Computed values

PbVAsO6 (P312), neutral O vacancy, 27-atom cell by r2SCAN → net μ_spin per cell 2 μB, largest local magnetic moment (spin contribution) 0.793 μB
monoclinic Li3Tl2Br5 (#12), V_Br^0 center (site 1 of 3), supercell size: 30 atoms by PBEsol → net μ_spin per cell 1 μB, largest local magnetic moment (spin contribution) 0.061 μB
monoclinic Ba2V3O9 (#4), Sr_Ba center (10-fold site), 1 in every 4 substituted by PBEsol → net μ_spin per cell 2 μB, largest local magnetic moment (spin contribution) 0.709 μB
tetragonal lithium scandium tetrafluoride (#88), O_F center, 1 in every 16 substituted by SCAN+rVV10 → net μ_spin per cell 1 μB, largest local magnetic moment (spin contribution) 0.744 μB
In3Al4P2As5 (Cm), neutral Al vacancy (site 1 of 4), 42-atom cell by LDA (remark: doubtful) → net μ_spin per cell 0.000 μB, largest local magnetic moment (spin contribution) 0.000 μB
monoclinic K4H4Se2Mo5O23 (#5), F_O center (site 1 of 24), 1 in every 46 substituted by LDA → net μ_spin per cell 1 μB, largest local magnetic moment (spin contribution) 0.652 μB
rhombohedral LiLa2FeO6 (#148), In_Li center, 1 in every 4 substituted by PBEsol (remark: not the ground state) → net μ_spin per cell 10 μB, largest local magnetic moment (spin contribution) 1.935 μB
8H-silicon carbide (#186), In_Si center (site 3 of 4), dopant: In, 12.5% by vdW-DF-cx (remark: doubtful) → net μ_spin per cell 0.210 μB, largest local magnetic moment (spin contribution) 0.145 μB
cubic Fr2NaRhF6 (#225), Ca_Na center, 1 in every 4 substituted by PBEsol → net μ_spin per cell 1 μB, largest local magnetic moment (spin contribution) 0.239 μB
cubic magnesium peroxide, Ag_Mg center, 1 in every 16 substituted by AM05 → net μ_spin per cell 0.999 μB, largest local magnetic moment (spin contribution) 0.364 μB
LaBi2O4I (P4/mmm), Pb substituting for Bi, 1 in 8 by PBEsol (remark: doubtful) → net μ_spin per cell 0.492 μB, largest local magnetic moment (spin contribution) 0.040 μB
trigonal Hf2TiV2S10 (#164), Fe_V center, 1 in every 6 substituted by rVV10 → net μ_spin per cell 7.191 μB, largest local magnetic moment (spin contribution) 2.163 μB
trigonal Zn6S3Se2Te (#156), Li_Zn center (site 4 of 6), 1 in every 18 substituted by DD-r2SCANH (remark: doubtful) → net μ_spin per cell 0.000 μB, largest local magnetic moment (spin contribution) 0.094 μB
CuSiO3 (Pmma), Mg substituting for Si, 1 in 8 by r2SCAN+rVV10 (remark: not the ground state) → net μ_spin per cell 6 μB, largest local magnetic moment (spin contribution) 0.702 μB
rhombohedral WMoS2Te2 (#160), Bi_S center (next to 3 Mo), 1 in every 8 substituted by r2SCAN+rVV10 (remark: doubtful: the moment doesn't fit the electron count, so bands are partly filled on this k-mesh) → net μ_spin per cell 0.778 μB, largest local magnetic moment (spin contribution) 0.125 μB
monoclinic SrCuCrS3 (#11), Cu_i^0 center, supercell size: 24 atoms by r2SCAN (remark: doubtful: the moment doesn't fit the electron count, so bands are partly filled on this k-mesh) → net μ_spin per cell 12.85 μB, largest local magnetic moment (spin contribution) 3.185 μB
monoclinic CoP2O7 (#5), V_P^0 center, supercell size: 30 atoms by PBE0-1/3 → net μ_spin per cell 6 μB, largest local magnetic moment (spin contribution) 1.337 μB
tetragonal Cs2US4 (#139), Ta_U center, 1 in every 5 substituted by HSE06 (remark: doubtful) → net μ_spin per cell 1 μB
cubic PdIn (#221), Fe_Pd center, 1 in every 16 substituted by LDA (remark: doubtful) → net μ_spin per cell 1.855 μB
monoclinic Cd5ZnS6 (#6), V_Cd^0 center (site 4 of 5), supercell size: 24 atoms by LDA (remark: doubtful: the moment doesn't fit the electron count, so bands are partly filled on this k-mesh) → net μ_spin per cell 0.559 μB, largest local magnetic moment (spin contribution) 0.089 μB
rock-salt cadmium sulfide, Ti_Cd center, 1 in every 27 substituted by PBEsol (remark: doubtful: the moment doesn't fit the electron count, so bands are partly filled on this k-mesh) → net μ_spin per cell 1 μB, largest local magnetic moment (spin contribution) 0.781 μB
cubic ZrRuIrAl (#216), Co_Ru center, 1 in every 8 substituted by r2SCAN → net μ_spin per cell 1.071 μB, largest local magnetic moment (spin contribution) 1.429 μB
2H-tungsten disulfide (#194), Au_W center, 1 in every 8 substituted by rev-vdW-DF2 (remark: doubtful) → net μ_spin per cell 0.176 μB, largest local magnetic moment (spin contribution) 0.038 μB
cubic calcium metasilicate perovskite (#221), Pd_Ca center, dopant: Pd, 25% by HSE06 → net μ_spin per cell 2 μB, largest local magnetic moment (spin contribution) 1.385 μB
Y3Sc4N7 (Imm2), Si substituting for N (site 3 of 7), 1 in 14 by LDA (remark: doubtful) → net μ_spin per cell 0.210 μB, largest local magnetic moment (spin contribution) 0.034 μB
monoclinic RbK2TlCl4 (#10), Se_Cl center (next to 3 K, 1 Rb and 2 Tl), 1 in every 16 substituted by r2SCAN → net μ_spin per cell 1 μB, largest local magnetic moment (spin contribution) 0.535 μB
tetragonal Ba4Hf3S10 (#139), Bi_Hf center (site 2 of 2), 1 in every 6 substituted by PBEsol (remark: doubtful: the moment doesn't fit the electron count, so bands are partly filled on this k-mesh) → net μ_spin per cell 0.512 μB, largest local magnetic moment (spin contribution) 0.040 μB
tetragonal Pd9NiSn2 (#123), Pb_Sn center, 1 in every 4 substituted by WC (remark: doubtful: the cells may be in different spin or electronic states, so their differences needn't come from the stated change) → net μ_spin per cell 2.322 μB
monoclinic KH3Cu2P2O8F2 (#12), F_i^0 center, supercell size: 36 atoms by LDA (remark: doubtful) → net μ_spin per cell 0.000 μB, largest local magnetic moment (spin contribution) 0.000 μB
tetragonal MgV2O4 (#141), Sn_V center, 1 in every 8 substituted by HSE06 (remark: not the ground state) → net μ_spin per cell 15 μB, largest local magnetic moment (spin contribution) 2.096 μB
beta-GaS (P63/mmc), Cd substituting for Ga, 1 in 16 by LDA (remark: doubtful) → net μ_spin per cell 0.284 μB, largest local magnetic moment (spin contribution) 0.057 μB
wolframite InTaO4 (P2/c), Re substituting for Ta, 1 in 4 by MS-B86bl → net μ_spin per cell 2 μB, largest local magnetic moment (spin contribution) 1.526 μB